DFT results

ωB97M-V/SMD//B3LYP-D4 gives the aqueous cleavage of the Si-Ge bond of Si(OH)2-Ge on an edge of a ten-atom cage cut from silicon and capped with H, as on a (100) face, with Si elsewhere (a cluster model of SiGe) by F⁻ (3 further explicit waters, etchant at 1 mol/L, associative path) (remark: this method missed its lab check) a Gibbs free energy of the reactant complex relative to the separated reactants at 25 °C of 10.8 kJ/mol, a G_rel of the 1st TS (forming Si–F bond, 25 °C, zero at separated reactants) of 34.1 kJ/mol, a ΔG of the first intermediate (adduct) vs. separated reactants at 25 °C of 9.4 kJ/mol, a ΔG of TS2 vs. separated reactants (Si–Ge cleavage, 25 °C) of 9.7 kJ/mol, a G(INT2) − G(separated reactants) at 25 °C (bond broken, new group on the center) of -8.9 kJ/mol and a free energy of the third activated complex (H transfer) relative to the sum of the individual reactant free energies at 25 °C of 13.0 kJ/mol.